Computed values

Crystal, Space group, Theory, Result
SmUO4, R-3m, r2SCAN+U, "abs(ms) on U (SOC, no 4f moments) 0.83 μB"
TlHoCoCl6, P312, r2SCAN+U+rVV10, "abs(ms) on Co (SOC, no 4f moments) 2.70 μB"
Pm6IrO12, R-3, r2SCAN, "abs(ms) on Ir (SOC, no 4f moments) 1.16 μB"
Rb4Sm3NpS8, R-3m, r2SCAN+rVV10, "abs(ms) on Np (SOC, no 4f moments) 3.53 μB; net spin magnetisation M_spin of the non-4f electrons with SOC 3.87 μB per formula unit"
HoIr, Pm-3m, r2SCAN, "abs(ms) on Ir (SOC, no 4f moments) 0.23 μB"
Nd2Sb, I4/mmm, r2SCAN+rVV10, "abs(ms) on Nd (SOC, no 4f moments) 0.21 μB; net spin magnetisation M_spin of the non-4f electrons with SOC 0.86 μB per formula unit"
TmCrTeO6, P-31c, r2SCAN+U, "abs(ms) on Cr (SOC, no 4f moments) 2.42 μB"
TbNpPo4, Imm2, r2SCAN+rVV10, "abs(ms) on Np (SOC, no 4f moments) 3.62 μB; net spin magnetisation M_spin of the non-4f electrons with SOC 3.55 μB per formula unit"
Sm3OsO7, Cmcm, r2SCAN, "abs(ms) on Os (SOC, no 4f moments) 1.27 μB"
Tl2Sm2NpS6, C2/m, r2SCAN+rVV10, "abs(ms) on Np (SOC, no 4f moments) 2.80 μB"
Rb3Dy3US8, R-3m, r2SCAN+rVV10, "abs(ms) on U (SOC, no 4f moments) 1.72 μB"
DyPaMoO6, P42nm, r2SCAN, "abs(ms) on Mo (SOC, no 4f moments) 1.03 μB; net spin magnetisation M_spin of the non-4f electrons with SOC 1.99 μB per formula unit"
DyNi4Au, F-43m, r2SCAN, "abs(ms) on Ni (SOC, no 4f moments) 0.38 μB; net spin magnetisation M_spin of the non-4f electrons with SOC 1.26 μB per formula unit"
Ca2DyUO6, R3, r2SCAN+U, "abs(ms) on U (SOC, no 4f moments) 0.89 μB; net spin magnetisation M_spin of the non-4f electrons with SOC 0.95 μB per formula unit"
Ba2TbWO6, C2/m, r2SCAN+U, "abs(ms) on W (SOC, no 4f moments) 0.38 μB"
TmCoSn, Pnma, r2SCAN, "abs(ms) on Co (SOC, no 4f moments) 1.55 μB"
ErAgUS4, Imma, r2SCAN+rVV10, "abs(ms) on U (SOC, no 4f moments) 1.89 μB; net spin magnetisation M_spin of the non-4f electrons with SOC 1.92 μB per formula unit"
K2PmPuTe4, P2/m, r2SCAN+rVV10, "abs(ms) on Pu (SOC, no 4f moments) 4.80 μB"
PrNpO4, R-3m, r2SCAN, "abs(ms) on Np (SOC, no 4f moments) 1.74 μB; net spin magnetisation M_spin of the non-4f electrons with SOC 1.89 μB per formula unit"
Tb2Cu(SO4)2(TeO3)2, P-1, r2SCAN+U, "abs(ms) on Cu (SOC, no 4f moments) 0.75 μB"
Ho6MnTe2, P-62m, r2SCAN+rVV10, "abs(ms) on Ho (SOC, no 4f moments) 0.18 μB; abs(ms) on Mn (SOC, no 4f moments) 3.39 μB; net spin magnetisation M_spin of the non-4f electrons with SOC 0.73 μB per formula unit"
Pr2PuN4, Pbam, r2SCAN, "abs(ms) on Pu (SOC, no 4f moments) 1.86 μB"
Pr2CoPtO6, P21/c, r2SCAN+U, "abs(ms) on Co (SOC, no 4f moments) 2.57 μB"
Sm2Mn3Sb4S12, P-1, r2SCAN, "abs(ms) on Mn (SOC, no 4f moments) 4.24 μB; net spin magnetisation M_spin of the non-4f electrons with SOC 0.06 μB per formula unit"